According to r2SCAN meta-GGA, MgHfIn2 in P4/mmm has a Hf 5d orbital occupancy per atom of 3.1, a DOS-weighted average of E − EF over occupied Hf 5d states of -1.90 eV, an In 5s orbital occupancy per atom of 1.2, a DOS-weighted average of E − EF over occupied In 5s states of -5.99 eV, an In 5p orbital occupancy per atom of 2.6 and a DOS-weighted average of E − EF over occupied In 5p states of -3.15 eV.
At the r²SCAN+U shifted to the HSE06 gap level, Na₂TiCl₄ in Pbam shows a direct absorption onset at α = 1 μm⁻¹ of 3.95 eV, a theoretical blueshift of the absorption onset from the bandgap of 1.00 eV, a direct absorption onset at α = 10 μm⁻¹ of 6.25 eV, a 589 nm absorption coefficient due to k-conserving transitions of 0.00 per μm and an ideal PCE at 0.5 μm absorber thickness (direct transitions only) of 0.6 %.
At the r2SCAN meta-GGA level, SrAuGa₂Sn in Imm2 shows a cell volume per atom of 23.2 Å3/atom.
According to r2SCAN meta-GGA, Ba₂Pt₆ZnAs in C2/m has a Fermi-level DOS including spin-orbit effects of 0.39 per eV per atom.